Ti-Al compound Ti5Al (Cmmm) / DFT (r2SCAN) / bulk modulus: 116 GPa
ordered GaSe0.75S0.25 (C2/m), isolated sheet, 3 layers / DFT (LDA) / mean electron effective mass: 0.15 electron masses
Ti6MnIn2 (P-62m), Hg substituting for In, 1 in 6 / DFT-PBEsol / density of states within about 0.4 eV of the Fermi level: 1.170 states/eV per atom
strontium tin oxide (SrSnO3) (R-3c) / hybrid DFT (HSE06) / lattice constant a: 5.738 Å / lattice constant c: 13.89 Å / density: 6.397 g/cm³ / mean distance to the nearest neighbour: 2.144 Å / shortest distance between two atoms: 2.051 Å [experiment: SrSnO3 (orthorhombic, Pnma): density = 6.56 g/cm³ (powder, X-ray density)]
Rb2NiCl5 (I4mm), (100) surface, 7.0 Å film / hybrid DFT (HSE06) / mean distance to the nearest neighbour: 2.511 Å / distance between the film's outermost nuclei: 6.351 Å / shortest distance between two atoms: 2.195 Å
Ru-Rh-Co compound Ru3Rh2Co7 (P3m1), Ag at the Ru position (Ag_Ru) (site 1 of 3), 16.7% Ag / DFT-PBEsol / lattice constant a: 2.606 Å / lattice constant c: 24.48 Å / mean distance from the doped site to its 12 nearest neighbours: 2.670 Å / change in volume per atom: 1.432 %
ruthenium oxide (RuO2) (P4_2/mnm), C at the O position (C_O), 1 in 16 / SevenNet-l3i5 (machine-learned potential) / substitution energy: 3.53 eV
Li3SbS4 (I-42m), Sn at the Sb position (Sn_Sb), 1 in 8 / r2SCAN-L (remark: doubtful: it includes the strain energy of another functional's geometry) / substitution energy: 0.52 eV
rhodium bismuth sulfide (Rh3Bi2S2) (R-3m), Mn at the Rh position (Mn_Rh), 1 in 12 / HSEsol / largest spin moment on one atom: 3.968 μB
La2ScFeO6 (P-1), neutral Li interstitial, 30-atom cell / HISS (remark: not the ground state; doubtful) / theoretical widest gap near the Fermi level: 1.579 eV
Ca2AgAu3Si2S8 (P2) / DFT (r2SCAN) / volume: 23.0 Å³ per atom
zirconium titanium tin sulfide (ZrTiSnS6) (R3), isolated sheet, 1 layer / rVV10 / formation energy: -1.06 eV per atom